Calculated properties

Compound & Space group & System & Theory & Computed band gap [eV] \\
\hline
ordered Sn0.5Si0.5O2 & C2221 & - & HSE06 & 5.06 \\
Sn2AsTe & R-3m & - & HISS & 0.00 \\
Rb2AsF5 & I4mm & on the lattice of Cs2AsF5 & SCAN+rVV10 & 5.27 \\
Al2AsBi & C222 & on the lattice of Al2AsSb & HSE06 & 1.33 \\
Sn2O3 (tin sesquioxide) & C2/m & +2% biaxial strain in the (001) plane & HSE06+D3(BJ) & 2.00 \\
ordered Cd0.25Zn0.75Te & R3m & - & r2SCAN+D3(BJ)-ATM & 1.40 \\
LuNbO4 (lutetium niobate) & P2/c & - & EV93 & 3.54 \\
ordered Cd0.5Zn0.5SiP2 & I-4 & - & LDA & 1.38 \\